ScZrOs2 (Fm-3m) | DFT-r2SCAN | phonon-limited resistivity at 300 K along the most conductive direction (r2SCAN) 4.98 μΩ cm
GaY5S4 (I4/m) | DFT-r2SCAN | phonon-limited resistivity at 300 K along the most conductive direction (r2SCAN) 22.48 μΩ cm
NiZr3C (Cmcm) | DFT-r2SCAN | phonon-limited resistivity at 300 K along the most conductive direction (r2SCAN) 31.93 μΩ cm
Ni3RhAl4 (P4/mmm) | DFT-r2SCAN | phonon-limited resistivity at 300 K along the most conductive direction (r2SCAN) 7.24 μΩ cm
petříčekite (copper diselenide) | DFT-r2SCAN | phonon-limited resistivity at 300 K along the most conductive direction (r2SCAN) 22.24 μΩ cm
Y3ZrN4 (C2/m) | DFT-r2SCAN | phonon-limited resistivity at 300 K along the most conductive direction (r2SCAN) 17.01 μΩ cm | resistivity anisotropy ρ_max/ρ_min (r2SCAN) 1.06 | ρph(77 K) from Ziman's formula with r2SCAN 0.93 μΩ cm | temperature coefficient of the phonon-limited resistivity at 300 K in r2SCAN 0.476 % per K | r2SCAN Drude scattering time τ at 300 K 13.7 fs | plasma energy ħω_p (r2SCAN) 4.53 eV
Ba2Ni5Si4 (C2/m) | DFT-r2SCAN | phonon-limited resistivity at 300 K along the most conductive direction (r2SCAN) 33.48 μΩ cm
Zn17Tm2 (R-3m) | DFT-r2SCAN | phonon-limited resistivity at 300 K along the most conductive direction (r2SCAN) 15.78 μΩ cm